First-principles data

r2SCAN predicts that PbPdO2 [Imma] has a theoretical density of 9.43 g/cc, an energy above the convex hull of competing phases of -3 meV atom⁻¹, a cohesive energy per atom of 4.08 eV/atom and an electronic DOS g(EF) of 0.01 per eV per atom.